Simulation summary

Compound, Symmetry, Case, Functional, Share of Te p at the bottom of a free layer's empty states [%]
orthorhombic Te2SeO7, #31, orbitals: O Se Te, r²SCAN+D3, 43
smirnite (Bi2O2(TeO3)), -, orbitals: Bi O Te, r²SCAN+rVV10, 37